| Crystal | Space group | System | Method | Distance from Ta to its nearest atom (in the bulk) [Å] | Löwdin charge of Ta (in the bulk) [e] |
|---|---|---|---|---|---|
| cubic Pt | Fm-3m | substitutional Ta (Pt site) at the 1/2⟨110⟩ dislocation of 60° character, 1/2⟨110⟩(111) slip system, dislocation line along ⟨110⟩, one defect every 8.3 Å along the dislocation | PBEsol | 2.74 | 0.20 |